Simulation summary

At the r2SCAN-L level, molybdenum silicide (MoSi) (P4/nmm) shows a volume per atom of 14.1 Å³ per atom.